We ran HISS on ZrWMo$_2$Si$_8$ (P4/mmm, #123) and found that its frequency of the lowest Γ-point optical mode (negative values denote imaginary frequencies) is 107.9 cm^-1.

We ran PET-MAD-S 1.6 (machine-learned potential) on K$_2$HSI (P2$_1$/m, #11) and found that its frequency of the lowest Γ-point optical mode (negative values denote imaginary frequencies) is 36.99 cm^-1.

When Rb$_4$PbP$_2$ (R$\bar{3}$m, #166) is calculated with DFT (PBEsol), the frequency of the lowest Γ-point optical mode (negative values denote imaginary frequencies) is -138.5 cm^-1.

We ran DFT (PBEsol) on Ir$_5$CuAl$_4$ (P4/mmm, #123) and found that its frequency of the lowest Γ-point optical mode (negative values denote imaginary frequencies) is 63.79 cm^-1, its phonon-induced electrical resistivity parallel to the basal plane at 300 K is 5.807 micro-ohm cm, its phonon-induced electrical resistivity in the c direction at 300 K is 14.69 micro-ohm cm, its total EPC strength λ is 0.210 and its conduction-electron mean free path at 300 K is 35.09 nm.

We ran DFT (PBEsol) on Al$_2$Sc$_2$Zr (I4/mmm, #139) and found that its frequency of the lowest Γ-point optical mode (negative values denote imaginary frequencies) is 125.6 cm^-1.

We ran DFT (r2SCAN) on Be$_2$HgZnTe$_4$ (P3m1, #156) and found that its frequency of the lowest Γ-point optical mode (negative values denote imaginary frequencies) is 22.61 cm^-1.

When wurtzite GaAs (P63mc) is calculated with DFT (PBEsol), the frequency of the lowest Γ-point optical mode (negative values denote imaginary frequencies) is 56.84 cm^-1, the orientation-averaged phonon thermal conductivity at 300 K is 32.77 W m⁻¹ K⁻¹, the lattice thermal conductivity κ$_⊥$ (normal to c) at 300 K is 32.28 W m⁻¹ K⁻¹ and the orientation-averaged phonon thermal conductivity at 300 K for isotopically pure material is 33.35 W m⁻¹ K⁻¹. Experimentally, GaAs (F-43m) has a thermal conductivity of 0.46 W/(cm K) (high resistivity).

We ran HISS on HfRuRhGa (F$\bar{4}$3m, #216) and found that its frequency of the lowest Γ-point optical mode (negative values denote imaginary frequencies) is 183.4 cm^-1.